First-principles data

Crystal  Space group  System  Theory  Substitution energy [eV]
B11 TiAu  P4/nmm  Ni substituting for Ti, 1 in 16  GGA-PBEsol  1.4